[PET-OMAD-S (machine-learned potential)] ordered HgS0.25Se0.75 in P3m1: Voigt–Reuss–Hill shear modulus = 13.16 GPa, E_VRH = 36.37 GPa, C11 = 68.57 GPa, C12 = 44.94 GPa, C13 = 38.11 GPa, C33 = 81.39 GPa
[GGA-PBEsol] antiperovskite Mg3NBi: calculated bandgap energy = 0.6 eV
[HSE] BaMg2O3 in Immm, -0.75% biaxial strain in the (010) plane: calculated smallest direct gap = 4.967 eV
[r2SCAN-L] HfAlC2 in P4/mmm: average volume per atom = 11 Å^3/atom
[DFT-LDA] LuYO3 in P2/m: harmonic mean of the directional hole effective masses = 0.888 m_e
[r²SCAN] B2NP in P-4m2, uniaxial strain ε = +2% along [001]: lattice parameter a = 2.891 Å, c lattice constant = 4.219 Å, crystal density = 3.136 g/cm^3, average nearest-neighbor distance ⟨dNN⟩ = 1.744 Å, minimum first-shell distance around B = 1.693 Å, longest B bond length in the first coordination shell = 1.897 Å
[GGA-PBEsol] Ti3TaN in Pm-3m: density of states within about 0.2 eV of the Fermi energy = 0.549 states/eV per atom, Voigt–Reuss–Hill shear modulus = 95.69 GPa, E_VRH = 246.2 GPa, C11 = 291.3 GPa, C12 = 142.4 GPa, C44 = 113.2 GPa
[SCAN] ZrCuSn in P63mc, +0.5% biaxial strain in the (0001) plane: calculated bandgap energy = 0.0 eV